{"compound": "baria (BaO)", "space_group": "P4/nmm", "method": "r2SCAN+D3(BJ)", "average volume per atom [Å3/atom]": 19.9}
{"compound": "HfSSe", "space_group": "P-6m2", "method": "PBE+D3(BJ)", "average volume per atom [Å3/atom]": 22.7}
{"compound": "Zr2Si6C5Ge3", "space_group": "P3m1", "method": "rev-vdW-DF2", "average volume per atom [Å3/atom]": 14.7}
{"compound": "Sn2Si3Ge5", "space_group": "I-4m2", "system": "-2.4% biaxial strain in the (001) plane", "method": "PBEsol", "average volume per atom [Å3/atom]": 23.2}
{"compound": "Cu-Pd-Au-Sn compound CuPd2AuSn2", "space_group": "P-3m1", "system": "at 10 gigapascals", "method": "PET-OMat-S (machine-learned potential)", "average volume per atom [Å3/atom]": 16.4}
{"compound": "ZrMo5N6", "space_group": "C2/m", "method": "AM05", "average volume per atom [Å3/atom]": 10.2}
{"compound": "Sn5C3Ge2", "space_group": "R3m", "method": "PBEsol", "average volume per atom [Å3/atom]": 20.2}
{"compound": "strontium hafnium titanium oxide Sr2HfTiO6", "space_group": "P4/mcc", "method": "SevenNet-0 (machine-learned potential)", "average volume per atom [Å3/atom]": 13.1}